Simulation summary

HSE06 predicts that a trirutile NiO6Ta2(001) slab (film 18.0 angstroms in thickness) has a mean NN distance of 1.930 Å, a vertical distance between the film's topmost and bottommost nuclei of 17.50 Å and a minimum interatomic distance of 1.853 Å.

r2SCAN gives a SSb4Sc5(100) slab (I4/mmm) (film 8.1 angstroms in thickness) a mean NN distance of 2.777 Å, a vertical distance between the film's topmost and bottommost nuclei of 6.824 Å and a minimum interatomic distance of 2.598 Å.

r2SCAN gives the (110) surface of Ru2PtNiAl4 (P4mm) (4.3 Å film) a mean NN distance of 2.494 Å, a vertical distance between the film's topmost and bottommost nuclei of 2.190 Å and a minimum interatomic distance of 2.438 Å.

r2SCAN predicts that an Al5Co2Ni2Pt(110) slab (P4/mmm) (film 8.0 angstroms in thickness) has a mean NN distance of 2.431 Å, a vertical distance between the film's topmost and bottommost nuclei of 6.486 Å and a minimum interatomic distance of 2.348 Å.

PBEsol gives an AlC2Mn4Sn(11-20) slab (P-6m2) (film 7.3 angstroms in thickness) (remark: not the ground state) a mean NN distance of 2.087 Å, a vertical distance between the film's topmost and bottommost nuclei of 7.014 Å and a minimum interatomic distance of 1.851 Å.

PBEsol predicts that a Fe4Si2Tm(100) slab (P42/mnm) (film 3.5 angstroms in thickness) has a mean NN distance of 2.270 Å, a vertical distance between the film's topmost and bottommost nuclei of 3.037 Å and a minimum interatomic distance of 2.161 Å.

r2SCAN gives a SnZr3(111) slab (Pm-3m) (film 15.3 angstroms in thickness) a mean NN distance of 3.097 Å, a vertical distance between the film's topmost and bottommost nuclei of 13.25 Å and a minimum interatomic distance of 3.058 Å.

HSE06 predicts that an AgScTe2(11-20) slab (R3m) (film 8.4 angstroms in thickness) has a mean NN distance of 2.782 Å, a vertical distance between the film's topmost and bottommost nuclei of 6.974 Å and a minimum interatomic distance of 2.751 Å.

PBEsol predicts that a GeSi3VW(010) slab (Amm2) (film 6.8 angstroms in thickness) has a mean NN distance of 2.525 Å, a vertical distance between the film's topmost and bottommost nuclei of 4.971 Å and a minimum interatomic distance of 2.469 Å.

PBEsol gives the (101) surface of La4PdZn (P4/mcc) (4.7 Å film) a mean NN distance of 2.908 Å, a vertical distance between the film's topmost and bottommost nuclei of 3.130 Å and a minimum interatomic distance of 2.767 Å.

r2SCAN gives an Ag2Pd3Sn(010) slab (C2/m) (film 4.2 angstroms in thickness) a mean NN distance of 2.741 Å, a vertical distance between the film's topmost and bottommost nuclei of 2.375 Å and a minimum interatomic distance of 2.714 Å.

r2SCAN gives a Ga5Ni4Ru(110) slab (P4/mmm) (film 8.3 angstroms in thickness) a mean NN distance of 2.454 Å, a vertical distance between the film's topmost and bottommost nuclei of 6.562 Å and a minimum interatomic distance of 2.375 Å.